{"formula": "amorphous InGaZnO4 (cooled at 270 K/ps)", "case": "Ga atom (bonded to 4 O; 3.99 Å from the defect) at an O vacancy (charge 0; the missing O was bonded to 2 In and 2 Zn; nearest metals Zn at 1.7 Å, In at 1.9 Å, In at 2.1 Å, Zn at 2.6 Å and Zn at 3.2 Å)", "xc": "r2SCAN meta-GGA", "remark": "not checked against measurements; a learned potential made the glass; with the core hole its sign may differ", "initial-state Ga 1s binding-energy shift (relative to its element's mean in the defect-free film) [eV]": -0.07, "initial-state Ga 1s binding-energy shift (relative to the same atom without the defect) [eV]": 0.06}